First-principles data

r2SCAN+rVV10 run on trigonal Y3AsS2(10-10) surface (space group P-3m1, No. 164), 3.4 Å thin film finished: surface energy = 1.37 J/m2
HSE06 run on hexagonal Pd5AgSn3(10-10) surface (space group P63/mcm, No. 193), 13.7 Å thin film (remark: doubtful: it includes the strain energy of another functional's geometry) finished: surface energy = 1.02 J/m2